1. tetragonal CrPPt5 [No. 123], non-spin-polarized: LDA (remark: doubtful: it includes the strain energy of another functional's geometry) energy relative to the ferromagnetic start 647.9 meV per Cr atom
2. trigonal GaIn3Te4 [No. 156]: PET-OMat-S+D3(BJ) (machine-learned potential) (remark: without LO-TO splitting) highest zone-center phonon frequency 234 cm-1
3. orthorhombic AlNV3 [No. 63]: r2SCAN+rVV10 computed band gap 0.00 eV
4. CdHfNbC [P2/m]: OFR2 volume 16.3 Å³/atom
5. rhombohedral HfO6V3 [No. 148], -1.6% (0001) biaxial strain: PBEsol energy relative to the unstrained cell 5.429 meV/atom, mean in-plane stress, positive in tension -4.422 GPa
6. monoclinic stannane [No. 15]: DD-r2SCANH computed band gap 7.50 eV
7. rhombohedral Ni2PtSi4 [No. 166]: r2SCAN bulk modulus 180 GPa
8. tetragonal Ba2F2O3Ti [No. 129]: PBEsol0 computed band gap 4.56 eV